DFT results

[optB88-vdW//rev-vdW-DF2] SiH3CH3(a) → SiH2CH3(a) + H(a) on Si-terminated t-MoSi2(112) predosed to a coverage of 16.9 F atoms/nm², cell cross-section 1.24 nm^2 (remark: the same calculation in rev-vdW-DF2 missed its lab check on clean surfaces' barriers; the surface itself rearranges; the layer rearranges into a higher form than its reference, and a lower one may exist; an adsorbed state may be short-lived; the layer has a lower arrangement that the search missed; may include a further rebuilding of the surface; only an estimate, as no saddle converged): reverse activation barrier from the separately adsorbed products = 0.88 eV
[r2SCAN+rVV10] bare Rh(111), band of the umbrella of CH3 bonded to two Rh (one mode per cell) at the reacting site before the step Me* + H* → CH4 (earlier: CH4 dissociates at a bond to H), 1.0 nm² cell (remark: not checked against measurements): I_IR per cell (E ⊥ surface) = 3.2 km/mol
[r2SCAN+rVV10] a free-standing (001) film of 6 cation layers cut from antipolar orthorhombic (Pbca) ZrO2, indexed on a 10.1 × 5.3 × 5.1 Å cell, with 2 HF taken up on each face per 53 Å² cell (remark: not checked against measurements; sensitive to the arrangement of H; the k-mesh can miss a band edge): ionisation potential averaged over the two faces = 7.32 eV, average electron affinity (EA) of the top and bottom surfaces = 2.87 eV, theoretical band gap (counting any surface states) = 4.5 eV
[r2SCAN+rVV10] one Ir atom on free-standing single-layer h-BN with a tetravacancy (one N and its three neighbours) having 6 H-terminated rim atoms, one H each, at the highest point of the minimum-energy path through the sheet: deformation energy of the sheet = 1.85 eV
[HSE06 ΔSCF on r2SCAN+rVV10 geometries] dimerized Si(100) (2×1) with a monolayer of F, one on each dimer atom, C atom (bonded to 2 H, C and Al; one of 3 alike) of intact adsorbed AlEt3, 0.85 nm⁻² coverage (remark: not checked against measurements; at best metastable, as a reacted form is lower): ΔBE(C 1s) vs. C bonded to 2 H, C and Al in AlEt3(g) = -1.10 eV
[rev-vdW-DF2] reaction SiH2I2* → SiHI2* + H* on Si-terminated MnP-type RhSi(011) (axes b < a < c) precovered with 4.4 CH2CHCH2 per nm², cell cross-section 1.58 nm^2 (remark: this method missed its lab check on clean surfaces' barriers; the layer rearranges into a higher form than its reference, and a lower one may exist; the barrier may be too low, as DFT didn't follow the whole path): reverse activation barrier from the separately adsorbed products = 1.89 eV
[LAK on r2SCAN geometries] a-In–Ga–Zn–O with cation ratio In:Ga:Zn = 5:1:6, O atom (bonded to 2 In and 2 Zn; 3.67 Å from the defect) at interstitial H (charge -1; as H on metal; nearest metals Zn at 1.7 Å, Zn at 1.9 Å, In at 2.3 Å, Zn at 2.5 Å and Zn at 3.1 Å) (remark: such values missed their lab check; a learned potential made the glass; usually not the lowest form at this charge; includes a lasting rearrangement of the glass): ¹⁷O quadrupole coupling constant (C_Q) = 3.06 MHz
[r2SCAN meta-GGA] a-In–Ga–Zn–O with cation ratio In:Ga:Zn = 2:3:1, O atom (of a hydroxyl; neighbours In at 2.23 Å (which has 4 O), In at 2.28 Å (6 O), In at 2.40 Å (6 O); H at 0.978 Å; 0.98 Å from the defect) at an O vacancy holding two H (charge +2; as one H on metal and a hydroxyl; the missing O was bonded to 2 In and 1 Ga; nearest metals Ga at 1.8 Å, In at 2.1 Å, In at 2.5 Å, Ga at 2.9 Å and Zn at 3.1 Å) (remark: not checked against measurements; a learned potential made the glass; without the cell's charged background, about 0.2 eV higher per unit of positive charge; with the core hole its sign may differ): O 1s BE shift (initial state only) vs. mean O BE of the defect-free film = 0.98 eV, initial-state chemical shift of the O 1s XPS binding energy from the same atom's defect-free value = 1.38 eV
[harmonic transition-state theory on optB88-vdW//rev-vdW-DF2] reaction Ir(CH2CHCHCH2)(Cp)* → Ir(Cp)* + CH2CHCHCH2* on Ir(211) precovered with 7.7 CO per nm², cell cross-section 1.82 nm^2 (remark: the same calculation in rev-vdW-DF2 missed its lab check on clean surfaces' barriers; the saddle has no imaginary mode on a rigid slab; may be too fast, as any rise to the separated fragments isn't counted): log₁₀ of the forward rate constant k_f (s⁻¹) at 200 °C = 9.6, log₁₀ of the forward rate constant k_f (s⁻¹) at 300 °C = 10.1, log₁₀ of the forward rate constant k_f (s⁻¹) at 400 °C = 10.5, log₁₀ of the reaction probability per gas-surface collision at 300 °C, without blocking by the layer = 0.0
[r2SCAN on HSE06 geometries] alpha-quartz SiO2, S substituting for O complexed with an O-site vacancy (S_{O}–V_{O}), charge +1, spin 1/2, about C1 symmetry, nucleus: Si with 3 O at 1.61 to 1.62 Å and 1 S at 2.10 Å, 3.45 Å from the atom with the most spin (remark: this charge is never the stable one): atomic spin population (Voronoi partitioning) = 0.018 electrons
[r2SCAN with a full core hole] amorphous oxide of In and Zn in the atomic ratio 1:5, O atom (neighbours Zn at 1.98 Å (which has 4 O), Zn at 1.98 Å (5 O), Zn at 2.10 Å (4 O), In at 2.22 Å (5 O)), no defects, quench #1, broadening = 1 eV, energy calibrated to expt. ZnO peak (remark: such values missed their lab check; a learned potential made the glass): O K-edge onset energy (σ = 0.25 Mb) = 531.85 eV, center of mass of the O K-edge XAS spectrum between 528 and 548 eV = 538.49 eV, O K-edge XAS peak position (1st of 3 peaks) = 534.2 eV, energy of the 2nd of 3 maxima in the oxygen K-edge X-ray absorption spectrum = 540.5 eV, E_peak (O K-edge absorption, peak 3 of 3) = 543.1 eV
[LC-ωPBE-D3(BJ)/SMD//B3LYP-D4] Si-Si scission by HF2⁻(aq) (Si model cluster: SiF3-SiH2F), associative pathway, 3 additional explicit waters, etchant concentration 1 mol/L (remark: this method missed its lab check; the change with temperature is unreliable): per-bond log10 TST rate (rate in s⁻¹) for 1 M etchant at T = 80 °C = 2.1
[RPBE//rev-vdW-DF2] reaction SiH2Cl2* → SiH2Cl* + Cl* on Si-terminated IrSi(011) (axes b < a < c) precovered with 8.9 Cl per nm², cell cross-section 1.57 nm^2 (remark: the layer rearranges into a higher form than its reference, and a lower one may exist; the reactant is unbound in this method, so this means little): transition-state energy relative to the adsorbed reactant = 2.01 eV
[LC-ωPBE-D3(BJ)/SMD//B3LYP-D4] Si-N bond breaking by H2O (NH3-assisted, aqueous, Si3N4 cluster model Si(NHSiH3)(NH2)2-NH2), associative pathway, 3 additional explicit waters, etchant concentration 1 mol/L (remark: this method missed its lab check): complexation free energy at 25 °C (reactant complex minus separated reactants) = 11.6 kJ/mol, free energy of TS1 (Si–O formation with H transfer) relative to the isolated reactants at 25 °C = 64.5 kJ/mol, Gibbs energy change from the separated reactants to the first intermediate (adduct) at 25 °C = 65.1 kJ/mol, Gibbs free energy of the second transition state (H transfer) relative to the separated reactants at 25 °C = 62.5 kJ/mol, ΔG of the second intermediate vs. separated reactants (adduct, 25 °C) = 6.5 kJ/mol, ΔG(separated reactants → adduct IM3) at 25 °C = 1.3 kJ/mol
[harmonic transition-state theory on optB88-vdW//rev-vdW-DF2] the reaction AlH3(N(CH3)3)* → AlH3* + N(CH3)3* on Al/Ni-terminated NiAl(110) precovered with 1.2 iPr-amd per nm², 1.64 nm² cell, iPr-amd: N,N'-diisopropylacetamidinate (remark: the same calculation in rev-vdW-DF2 missed its lab check on clean surfaces' barriers; only an estimate, as no saddle converged; may be too fast, as any rise to the separated fragments isn't counted): log₁₀ of the forward rate constant k_f (s⁻¹) at 200 °C = 5.9, log₁₀ of the forward rate constant k_f (s⁻¹) at 300 °C = 7.4, log₁₀ of the forward rate constant k_f (s⁻¹) at 400 °C = 8.4, log₁₀ of the reaction probability per gas-surface collision at 300 °C, without blocking by the layer = 0.0
[HSE06 on r2SCAN+rVV10 geometries] ZrO2 in the polar orthorhombic phase (space group Pca2_1, No. 29) with uncompensated V_O on 1.56% of O sites, pseudomorphic to the polar phase's (001) plane biaxially strained by +2%, adopting its own minimum-energy orientation, Zr32O63 cell (remark: not checked against measurements): energy relative to the polar o-phase (Pca2_1) film = -10.5 meV per formula unit
[HSE06 hybrid DFT] β-Ga2O3 in C2/m, Ti on Ga's site next to interstitial O, charge 0, spin 1/2, on the Ga site with 6 O at a mean 2.00 Å, about C1 symmetry, nucleus: O with 2 Ga at 1.88 to 1.94 Å, 1 Ti at 1.95 Å and 1 O at 1.97 Å, 1.97 Å from the atom with the most spin (remark: this charge is never the stable one): isotropic part of the ¹⁷O hyperfine tensor = -61.5 MHz, uniaxial hyperfine constant b of the oxygen-17 nucleus (A∥ = a + 2b) = -54.9 MHz, oxygen-17 quadrupole coupling constant (QCC) = -2.27 MHz, quadrupolar asymmetry parameter η_Q = 0.66, atomic spin population (Voronoi partitioning) = 0.309 electrons, s-projected spin magnetization within the atom's PAW sphere = 0.009 electrons
[rev-vdW-DF2//r2SCAN+rVV10] (110) surface of GaP, otherwise clean, reaction AsH2* → AsH* + H* (decomposition of an adsorbed fragment; the group's H moves to a surface P atom that is three or more bonds from its site, and its As atom bonds to a surface P atom that is three or more bonds from its site) at two bonded surface atoms (Ga-AsH2 and P-H), slab area 1.25 nm² per cell (remark: not checked against measurements): total-energy change on reaction = 1.25 eV
[rev-vdW-DF2] gaseous AlC5H12N in the saturated vapor over solid Al2(C5H10N)2H4 (C5H10N has SMILES C1CC[N-]CC1), molecular crystal, space group P21/c, 2 formula units per primitive cell (remark: this method missed its lab check on differences between like compounds; melting and decomposition are ignored; this method overstates metal-organics' vapor pressures, on average over tenfold; this functional's sublimation energies depend on the pseudopotentials): mole fraction x at the 1 Torr vapor-pressure temperature = 1.3e-08
[PBEsol ΔSCF on r2SCAN+rVV10 geometries] bare Cu(100), C atom (bonded to H, 2 C and Ru; one of 4 alike) of intact adsorbed Ru(EtCp)2, coverage 0.99 per nm² (remark: its lab check passed, but had no case like this; partly dissociated, with a bond stretched by over 18%; a charge-transfer final state, so the main line may lie higher): C 1s core-level binding energy (CLBE, Fermi-level reference, aligned to one measured peak) = 284.90 eV
[r2SCAN meta-GGA] amorphous Ga-Zn oxide (Ga:Zn = 2:1), H atom (of a hydroxyl; nearest O at 0.973 and 2.16 Å; its O has Ga at 1.84 Å (which has 4 O), Zn at 2.00 Å (4 O)) at interstitial H (charge +1; as a hydroxyl; nearest metals Ga at 2.5 Å, Zn at 2.6 Å, Ga at 3.2 Å, Zn at 3.3 Å and Ga at 3.3 Å) (remark: such values missed their lab check, which had only other elements; a learned potential made the glass; includes a lasting rearrangement of the glass): electric quadrupole coupling constant C_Q of the ²H nucleus = 0.272 MHz, η_Q = 0.07
[r2SCAN on HSE06 geometries] zinc-blende SiGe in F-43m, Hg on Si's site, an ordered alloy, charge -1, spin 1/2, about Cs symmetry, nucleus: Si with 4 Ge at 2.39 to 2.41 Å, 6.15 Å from the atom with the most spin, mean of 2 alike (remark: sensitive to the k-mesh; the isotropic part lacks core polarization): ²⁹Si a_iso = -16.0 MHz, b(²⁹Si) (A∥ = a + 2b) = -3.81 MHz
[HSE06 hybrid DFT] C on Si's site with added H near the interface of SiO2 on 4H-SiC(11-20), 2.3 Å into the 4H-SiC from interface 1 (remark: one site in one model; its depth differs with its charge; not checked against measurements): ΔE_b (positive if bound) with respect to H_i 6.8 Å deep in the 4H-SiC, E_F = E_VBM(4H-SiC) = 1.61 eV
[rev-vdW-DF2] heterobilayer with SnS2 on top of polar CuGaP2Se6, (√3×√3)R30° on (1×1) supercells, strain on the polar layer, polarization reversed from away from SnS2 to toward SnS2 (remark: not checked against measurements; sensitive to the choice of valence shells): change in areal energy density = -1.07 meV/Å^2